First-principles data

Formula & Symmetry & Method & Result \\
\hline
La$_{3}$PSe$_{6}$ & Cmc2$_{1}$, No. 36 & r²SCAN+rVV10 & average Bader charge of La 1.86 e; average Bader charge of P 0.43 e; average Bader charge of Se -1.00 e \\
V$_{12}$Ge$_{3}$As & Pmmm, No. 47 & r2SCAN & average Bader charge of V 0.47 e; average Bader charge of Ge -1.39 e; average Bader charge of As -1.50 e \\
Ca$_{2}$CuAu$_{4}$Ga$_{3}$ & P$\bar{4}$m2, No. 115 & r2SCAN & average Bader charge of Ca 1.48 e; average Bader charge of Cu 0.07 e; average Bader charge of Au -1.04 e; average Bader charge of Ga 0.37 e \\
TiV$_{3}$ & P4/nmm, No. 129 & r2SCAN & average Bader charge of Ti 0.42 e; average Bader charge of V -0.13 e \\
DyPt2Si2 & P4/nmm & r2SCAN & average Bader charge of Dy 1.73 e; average Bader charge of Pt -1.86 e; average Bader charge of Si 1.00 e \\
C$_{12}$H$_{11}$CuIN$_{3}$O & P$\bar{1}$, No. 2 & r²SCAN+rVV10 & average Bader charge of Cu 0.55 e; average Bader charge of C 0.35 e; average Bader charge of O -1.22 e; average Bader charge of N -1.32 e; average Bader charge of H 0.08 e; average Bader charge of I -0.52 e \\
L21 YAu$_{2}$In & - & r2SCAN & average Bader charge of Y 1.78 e; average Bader charge of Au -1.10 e; average Bader charge of In 0.42 e \\
Ba$_{3}$Sc$_{2}$O$_{5}$I$_{2}$ & I4/mmm, No. 139 & r²SCAN+rVV10 & average Bader charge of Ba 1.50 e; average Bader charge of Sc 2.03 e; average Bader charge of O -1.42 e; average Bader charge of I -0.73 e \\